DFT results

optB88-vdW//rev-vdW-DF2 run on Mo(N(CH3)2)4 adsorbed on Mo(110) precovered with 4.6 NH per nm², slab area 1.75 × 10⁻¹⁴ cm² per cell (remark: the same calculation in rev-vdW-DF2 missed its lab check on clean surfaces; an adsorbed state may be short-lived) finished: ΔE_ads relative to the clean surface (positive = weaker adsorption) = 1.05 eV
RPBE//rev-vdW-DF2 run on NH2NH adsorbed on Ru(0001) precovered with 2.5 acac per nm², 1.59 nm² cell, acac: acetylacetonate (remark: the same calculation in rev-vdW-DF2 missed its lab check on clean surfaces; the clean surface's cell may differ in width) finished: ΔE_ads relative to the clean surface (positive = weaker adsorption) = -0.05 eV
rev-vdW-DF2 run on atomic Cu adsorbed on Al-terminated θ-CuAl2(001) precovered with 2.7 Al per nm², 1.46 nm² cell (remark: this method missed its lab check on clean surfaces; the surface itself rearranges) finished: ΔE_ads relative to the clean surface (positive = weaker adsorption) = -0.58 eV
rev-vdW-DF2 run on Al(C2H5)3 on Al/Ni-terminated NiAl(110) with 6.4 preadsorbed Cl atoms/nm², slab area 0.94 × 10⁻¹⁴ cm² per cell (remark: this method missed its lab check on clean surfaces; the layer rearranges into a higher form than its reference, and a lower one may exist; it may split as it lands; the search may have missed a lower arrangement of the layer; it binds differently on the clean surface) finished: ΔE_ads relative to the clean surface (positive = weaker adsorption) = 0.43 eV
RPBE//rev-vdW-DF2 run on chd adsorbed on Rh(111) precovered with 1.9 acac per nm², 1.57 nm² cell, acac: acetylacetonate, chd: 1,3-cyclohexadiene (remark: the same calculation in rev-vdW-DF2 missed its lab check on clean surfaces; the clean surface's cell may differ in width) finished: ΔE_ads relative to the clean surface (positive = weaker adsorption) = 0.91 eV
r2SCAN+rVV10//rev-vdW-DF2 run on NH2 adsorbed on Ir(111) precovered with 1.9 (EtCp) per nm², 1.61 nm² cell (remark: the same calculation in rev-vdW-DF2 missed its lab check on clean surfaces; the clean surface's cell may differ in width) finished: ΔE_ads relative to the clean surface (positive = weaker adsorption) = 0.31 eV
r2SCAN+rVV10//rev-vdW-DF2 run on SiH3Cl on the Si-terminated tetragonal MoSi2(112) surface at an initial Mo coverage of 19.4 atoms/nm², slab area 1.24 × 10⁻¹⁴ cm² per cell (remark: the same calculation in rev-vdW-DF2 missed its lab check on clean surfaces; an adsorbed state may be short-lived; it may split as it lands; it binds differently on the clean surface) finished: ΔE_ads relative to the clean surface (positive = weaker adsorption) = -0.68 eV
rev-vdW-DF2 run on SiH2I2 adsorbed on Si-terminated PtSi(011) (axes b < a < c) precovered with 6.3 Cl per nm², slab area 1.58 × 10⁻¹⁴ cm² per cell (remark: this method missed its lab check on clean surfaces; the surface itself rearranges; it binds differently on the clean surface) finished: ΔE_ads relative to the clean surface (positive = weaker adsorption) = 0.26 eV
RPBE//rev-vdW-DF2 run on adsorbed SiH2I on the Ni/Si-terminated (111) surface of NiSi at a cyclopentadienyl precoverage of 1.9 nm⁻², slab area 1.54 × 10⁻¹⁴ cm² per cell (remark: the same calculation in rev-vdW-DF2 missed its lab check on clean surfaces; the clean surface's cell may differ in width) finished: ΔE_ads relative to the clean surface (positive = weaker adsorption) = 0.01 eV
r2SCAN+rVV10//rev-vdW-DF2 run on Si2Cl6 adsorbed on Si-terminated CoSi2(111) precovered with 2.0 Co(Cp) per nm², slab area 1.49 × 10⁻¹⁴ cm² per cell (remark: the same calculation in rev-vdW-DF2 missed its lab check on clean surfaces; the clean surface's cell may differ in width) finished: ΔE_ads relative to the clean surface (positive = weaker adsorption) = -0.06 eV
rev-vdW-DF2 run on SiH2Cl2 adsorbed on Si-terminated NbSi2(10-12) precovered with 5.2 I per nm², 1.53 nm² cell (remark: this method missed its lab check on clean surfaces; the surface itself rearranges; an adsorbed state may be short-lived; it binds differently on the clean surface) finished: ΔE_ads relative to the clean surface (positive = weaker adsorption) = 0.43 eV
optB88-vdW//rev-vdW-DF2 run on AlH3(N(CH3)3) adsorbed on Al-terminated RuAl(100) precovered with 16.7 O per nm², slab area 1.07 × 10⁻¹⁴ cm² per cell (remark: the same calculation in rev-vdW-DF2 missed its lab check on clean surfaces; the surface itself rearranges; the layer rearranges into a lower form than its reference; an adsorbed state may be short-lived; it may split as it lands; the layer has a lower arrangement that the search missed; it binds differently on the clean surface) finished: ΔE_ads relative to the clean surface (positive = weaker adsorption) = 1.61 eV